Calculated properties

[CCSD(T)//ωB97X-D3(BJ)] the gas-phase dissociative electron attachment e⁻ + Bi(NMe2)3 → Bi(NMe2)2⁻ + NMe2 (remark: not checked against measurements): Eth (thermochemical, 0 K) = 0.65 eV
[CCSD(T)//ωB97X-D3(BJ)] gas-phase ion-pair formation e⁻ + 4-MeOC6H4NH2 → C7H8NO⁺ (SMILES COc1ccc([NH])cc1) + H⁻ + e⁻, parent molecule: 4-methoxyaniline (remark: not checked against measurements): Eth (thermochemical, 0 K) = 10.00 eV
[B2GP-PLYP-D3(BJ)//ωB97X-D3(BJ)] gas-phase dissociative ionization e⁻ + As(NEtMe)2(OH) → As(NEtMe)2⁺ + OH + 2 e⁻ (remark: not checked against measurements): Eth (thermochemical, 0 K) = 9.21 eV
[B2GP-PLYP-D3(BJ)//ωB97X-D3(BJ)] capture of a free electron by vapor-phase Cr(CO)5(N2) with dissociation to Cr(CO)4(N2)⁻ + CO (remark: not checked against measurements; the double hybrid and the other functionals disagree; spin-contaminated): Eth (thermochemical, 0 K) = 0.52 eV
[B2GP-PLYP-D3(BJ)//ωB97X-D3(BJ)] the gas-phase dissociative electron attachment e⁻ + Ga(NH2)(NHtBu)2 → Ga(NH2)(NHtBu)⁻ + NHtBu (remark: not checked against measurements): Eth (thermochemical, 0 K) = 2.11 eV
[r2SCAN-D4//ωB97X-D3(BJ)] gas-phase dissociative ionization e⁻ + V(NtBu)Cl3 → VCl3 + NtBu⁺ (rearranged) + 2 e⁻ (remark: not checked against measurements; the double hybrid and the other functionals disagree): Eth (thermochemical, 0 K) = 10.11 eV
[B2GP-PLYP-D3(BJ)//ωB97X-D3(BJ)] gas-phase ion-pair formation e⁻ + MoOCl(NMe2) → MoOCl⁻ + NMe2⁺ (rearranged) + e⁻ (remark: not checked against measurements; a ground state's spin is unsure): Eth (thermochemical, 0 K) = 7.77 eV
[PBE0-D3(BJ)//ωB97X-D3(BJ)] gas-phase dissociative ionization e⁻ + Ru(NH2)(hfac)(CO)2 → Ru(NH2)(hfac)(CO)⁺ + CO + 2 e⁻, hfac: hexafluoroacetylacetonato (remark: not checked against measurements): Eth (thermochemical, 0 K) = 9.64 eV
[PBE0-D3(BJ)//ωB97X-D3(BJ)] the gas-phase dissociative electron attachment e⁻ + TePhCl → TeCl⁻ + Ph (remark: not checked against measurements): Eth (thermochemical, 0 K) = 0.41 eV
[PBE0-D3(BJ)//ωB97X-D3(BJ)] gas-phase dissociative electron attachment e⁻ + S(OtBu)2 → S(OtBu) + OtBu⁻ (remark: not checked against measurements): Eth (thermochemical, 0 K) = 0.97 eV
[PBE0-D3(BJ)//ωB97X-D3(BJ)] gas-phase dissociative ionization e⁻ + InMe2(iPr-amd) → InMe2⁺ + iPr-amd + 2 e⁻, iPr-amd: N,N'-diisopropylacetamidinato (remark: not checked against measurements): Eth (thermochemical, 0 K) = 9.42 eV
[CCSD(T)//ωB97X-D3(BJ)] the gas-phase dissociative electron attachment e⁻ + YCl3(OMe2) → YCl3⁻ + Me2O (remark: not checked against measurements): Eth (thermochemical, 0 K) = -0.06 eV